Task: estimate the r2SCAN result for interstitial He in NaZr6Co3NiSiAs6 (P3m1).
Answer: single-atom helium binding energy in the host -0.34 eV, ΔV on adding one He atom 4.2 Å3 and He-induced change in net cell magnetic moment (one atom added) 0.00 μB